First-principles data

## Zr in place of Hf at the 180° domain wall on (010) in polar orthorhombic (Pca21) Hf0.5Zr0.5O2, with the tetragonal pattern kept and the polar layers in register, cations ordered in planes that alternate along c, charge 0, defect at (0, 0, 0) of the non-polar parent's cell, one defect per 53 Å² of wall
r²SCAN+rVV10 results
distance from Zr to its nearest bonded neighbor at the lowest-energy domain-wall site: 2.04 angstrom
net Bader charge of Zr at its preferred position at the wall: 2.69 e
distance from Zr to its nearest bonded neighbour in the preferred domain: 2.04 angstrom
Bader charge of Zr in its preferred domain: 2.69 e